crystal & case & method & remark & shift of the top interface's electron barrier from the stoichiometric interface's [eV] \\
\hline
Pt(111)/w-Al$_{0.67}$Sc$_{0.33}$N(0001)/Pt(111) capacitor in short circuit & 8 cation planes thick, ordered alloy with zigzag chains of the rarer cation, fcc Pt strained to fit the film, abrupt single-domain model, with 1/3 N removed for each outermost cation at its top interface, polarized toward the top interface & RPBE on r2SCAN+rVV10 geometries & not checked against measurements; a band edge may be pinned at the Fermi level & -1.79 \\
ferroelectric Pca2_1 Hf$_{0.5}$Zr$_{0.5}$O$_2$(001) film sandwiched between W(110) electrodes under short-circuit conditions & 8 cation planes thick, ordered alloy, bcc W strained to fit the film, abrupt single-domain model, polarization counted from cubic fluorite, with 1 O added for each outermost cation at its top interface, polarized away from the top interface & LDA on r2SCAN+rVV10 geometries & not checked against measurements & 0.44 \\
TiN/o-Hf$_{0.5}$Zr$_{0.5}$O$_2$/TiN stack in short circuit ((001)-oriented Pca2_1 film, Ti-terminated (111) electrodes) & single-domain ordered alloy with 8 cation layers, abrupt contacts to rock-salt TiN strained to the film's lattice, zero of polarization at cubic fluorite, polarized away from the top contact, where 1/2 N is added per outermost cation & TASK on r2SCAN+rVV10 geometries & not checked against measurements; the film became distorted at an interface; the reference film became distorted at an interface & 0.28 \\
a shorted capacitor of polar (Pca21) Hf0.5Zr0.5O2 (001) between Mo(110) electrodes & 8 cation planes thick, ordered alloy, bcc Mo strained to fit the film, abrupt single-domain model, polarization counted from cubic fluorite, with 1/2 N added for each outermost cation at its top interface, polarized away from the top interface & r2SCAN+rVV10 & not checked against measurements & -0.12 \\
a shorted capacitor of polar (Pca21) Hf0.5Zr0.5O2 (111) between Ru(0001) electrodes & 6 cation planes thick, ordered alloy, hcp Ru strained to fit the film, abrupt single-domain model, polarization counted from cubic fluorite, with 1/2 F added for each outermost cation at its top interface, polarized toward the top interface & LDA on r2SCAN+rVV10 geometries & not checked against measurements & 0.09 \\